Computed values

With r2SCAN, we obtain for Ir$_3$Ga$_2$Al [No. 123] a plasma energy ħω_p of 4.35 eV, an rms band velocity at the Fermi level of 6.59 ×10⁵ m/s, an interconnect figure of merit ρλ of 21.1 ×10⁻¹⁶ Ω m², a smallest principal plasma frequency of 4.30 eV, a ħω_p (max) of 4.37 eV and a figure of merit ρλ along the optimal transport axis of 20.7 ×10⁻¹⁶ Ω m².

With HSE06, we obtain for Li$_2$InSbS$_4$ [No. 10] a calculated lowest direct bandgap of 2.13 eV, a calculated electronic band gap E$_g$ with SOC included of 1.26 eV and a calculated minimum direct band gap with spin-orbit coupling of 2.10 eV.

With r2SCAN, we obtain for ZrNbC$_2$ [No. 166] an imaginary dielectric function ε$_2$ (interband only) at 3 eV of 15 and an imaginary dielectric function ε$_2$ (interband only) at 5 eV of 11.

Calculations on Hf$_3$Fe$_8$Ge [No. 160] with r2SCAN yield a K$_0$ of 158 GPa.